DFT results

| formula | case | functional | remark | length of the S–H bond [Å] | length of the S–C bond [Å] | S–Ga(surf) bond length [Å] | height above the topmost non-hydrogen atom of the adsorbate-free surface [Å] |
|---|---|---|---|---|---|---|---|
| clean (10-10) surface of GaN | S atom (bonded to H and C, and to Ga of the surface) of intact adsorbed EtSH, θ = 1.01 nm⁻² | r2SCAN+rVV10 | at best metastable, as a reacted form is lower | 1.35 | 1.84 | 2.46 | 2.2 |